HSE06 hybrid DFT gives KGeON [Pca21] a calculated lowest direct bandgap of 4.44 eV and a calculated band gap including spin-orbit coupling of 4.44 eV.
r2SCAN meta-GGA predicts that Al2Pd13 [C2/m] has a net magnetic moment μ of 0.0 μB/atom.
r2SCAN meta-GGA predicts that Ga2CaP2 [P63/mmc] has a calculated lowest direct bandgap of 1.29 eV.
r2SCAN meta-GGA predicts that a neutral N-site vacancy (V_N) in β-ditantalum nitride (N-rich) has a defect formation energy of 3.4 eV.
GGA-PBEsol gives Sn5Te7 [C2/m] an E_f of -0.2 eV/atom.
r2SCAN meta-GGA predicts that CoThBC [P4/nmm] has an E_f of -0.5 eV/atom.
r2SCANh predicts that Mg7Zn4GeO12 [P3m1] has a cell volume per atom of 10 Å^3/atom.
the study of a defect (r2SCAN, against HSE06's band edges) gives F substituting for O (F_O) in anatase titanium dioxide [I41/amd] an energy of formation of the defect with the Fermi energy at the gap centre, in the growth limit that favours it of -1.65 eV.